| Formula | Symmetry | System | Functional | Remark | Result |
|---|---|---|---|---|---|
| Al4NP2As | Pmm2 | +1% uniaxial strain along [001], other dimensions held | DFT-PBEsol | - | lowest optical-branch frequency at the BZ center (negative for an imaginary mode) 89.40 cm^-1 |
| ZnPbAs2 | R3m | - | DFT-PBEsol | metallic, and in good metals electrons carry most of the heat; the lattice part leaves out scattering by electrons, so may be too high | lowest optical-branch frequency at the BZ center (negative for an imaginary mode) 34.42 cm^-1; mean κ_lat (T = 300 K) 8.923 W m⁻¹ K⁻¹; phonon thermal conductivity perpendicular to the c-axis at 300 K 10.53 W m⁻¹ K⁻¹; directionally averaged lattice thermal conductivity at 300 K without isotope scattering 9.019 W m⁻¹ K⁻¹ |
| Mg₃HgS₄ | Cmmm, no. 65 | [100], [010] shear strain component = +1.8% | SevenNet-l3i5 (machine-learned potential) | - | lowest optical-branch frequency at the BZ center (negative for an imaginary mode) 56.86 cm^-1 |
| Au₃InSb₂ | I4/mmm, no. 139 | - | DFT-r2SCAN | - | lowest optical-branch frequency at the BZ center (negative for an imaginary mode) 14.00 cm^-1 |
| SrCaCd₂ | Fm3̄m, no. 225 | constrained to the SrCaAg₂ lattice | optPBE-vdW | - | lowest optical-branch frequency at the BZ center (negative for an imaginary mode) 73.25 cm^-1 |
| InAl₂GaP₂Sb₂ | Pm, no. 6 | constrained to the InAl₂GaAs₂Sb₂ lattice | DFT-PBEsol | - | lowest optical-branch frequency at the BZ center (negative for an imaginary mode) 52.17 cm^-1 |
| YHfAs | P4/nmm, no. 129 | - | PET-MAD-S 1.6 (machine-learned potential) | - | lowest optical-branch frequency at the BZ center (negative for an imaginary mode) 103.1 cm^-1 |
| Mo₂SiGe | Pmmm, no. 47 | - | DFT-r2SCAN | - | lowest optical-branch frequency at the BZ center (negative for an imaginary mode) -133.2 cm^-1 |
| Ti₂GaGe₃ | Amm2, no. 38 | (001) plane strained biaxially by +2.4% | DFT-r2SCAN | - | lowest optical-branch frequency at the BZ center (negative for an imaginary mode) 95.66 cm^-1 |
| Cd₃Hg₂Te₅ | R3m, no. 160 | - | PET-MAD-S 1.6+D3(BJ) (machine-learned potential) | - | lowest optical-branch frequency at the BZ center (negative for an imaginary mode) 12.73 cm^-1; mean κ_lat (T = 300 K) 1.217 W m⁻¹ K⁻¹; phonon thermal conductivity perpendicular to the c-axis at 300 K 1.306 W m⁻¹ K⁻¹; directionally averaged lattice thermal conductivity at 300 K without isotope scattering 1.224 W m⁻¹ K⁻¹ |
| Al₆NP₅ | Pmm2, no. 25 | - | GFN1-xTB (tight binding) | - | lowest optical-branch frequency at the BZ center (negative for an imaginary mode) 82.79 cm^-1 |
| ZrSn3S6Te2 | P3m1 | - | rVV10 | - | lowest optical-branch frequency at the BZ center (negative for an imaginary mode) 16.41 cm^-1 |
| CaLa2Ir | R3m | at 6 GPa | optB88-vdW | - | lowest optical-branch frequency at the BZ center (negative for an imaginary mode) 78.64 cm^-1 |
| HgZn₅S₄Te₂ | R3, no. 146 | - | Stillinger-Weber (force field) | - | lowest optical-branch frequency at the BZ center (negative for an imaginary mode) 73.08 cm^-1 |
| Bi₄O₂S₂TeSe | Cm, no. 8 | - | HSE06+D3(BJ) | - | lowest optical-branch frequency at the BZ center (negative for an imaginary mode) 38.77 cm^-1 |
| NbMo₄Pt₂Rh | P4̄m2, no. 115 | - | DFT-HSE06 | - | lowest optical-branch frequency at the BZ center (negative for an imaginary mode) 98.89 cm^-1 |
| TiMo₂NbC₂ | Pm, no. 6 | - | MACE-MPA-0 (machine-learned potential) | - | lowest optical-branch frequency at the BZ center (negative for an imaginary mode) 128.2 cm^-1 |
| Nb2SnSe6 | P-3m1 | - | HSE06+D3(BJ) | - | lowest optical-branch frequency at the BZ center (negative for an imaginary mode) 28.82 cm^-1 |
| CdHgSTe | R3m, no. 160 | (101̄0)-plane biaxial strain: -3.6%, cell clamped out of plane | MACE-MPA-0 (machine-learned potential) | - | lowest optical-branch frequency at the BZ center (negative for an imaginary mode) 11.32 cm^-1 |
| NbTe2Br2 | P-1 | - | PET-OMat-S+D3(BJ) (machine-learned potential) | - | lowest optical-branch frequency at the BZ center (negative for an imaginary mode) 60.92 cm^-1 |
| W₃S₈O | Cmmm, no. 65 | 4 GPa | MACE-MPA-0 (machine-learned potential) | - | lowest optical-branch frequency at the BZ center (negative for an imaginary mode) -468.5 cm^-1 |
| PtCu₂Al₃ | Cmmm, no. 65 | - | DFT-PBEsol | - | lowest optical-branch frequency at the BZ center (negative for an imaginary mode) 93.35 cm^-1 |
| RbAlBr₆ | P1, no. 1 | - | DFT-PBEsol | - | lowest optical-branch frequency at the BZ center (negative for an imaginary mode) 18.11 cm^-1; average electronic part of the relative permittivity 3.002; directionally averaged long-wavelength refractive index 1.733 |
| Hf₃ScTi₄Sb₄ | I4mm, no. 107 | - | MACE-MPA-0 (machine-learned potential) | - | lowest optical-branch frequency at the BZ center (negative for an imaginary mode) 45.05 cm^-1 |